DFT results

DFT (r2SCAN) gives ScMnRhPt (F-43m) (remark: without LO-TO splitting) a highest-frequency Γ mode without LO–TO splitting of 251 cm^-1.

DFT (r2SCAN) gives ordered In0.2Ga0.8Sb (R3m) (+2.4% equibiaxial strain in (0001)) (remark: without LO-TO splitting) a highest-frequency Γ mode without LO–TO splitting of 218 cm^-1.

r²SCAN+D3(BJ) gives InGaSe2Te (Cm) (-1.5% biaxial strain in the (001) plane) (remark: without LO-TO splitting) a highest-frequency Γ mode without LO–TO splitting of 303 cm^-1.

PBEsol+D3(BJ) gives CsLi2P (R-3m) (remark: without LO-TO splitting) a highest-frequency Γ mode without LO–TO splitting of 494 cm^-1.